Computed values

Within HSEsol, foordite (tin niobate) is found to have an E_f of -2.5 eV atom⁻¹.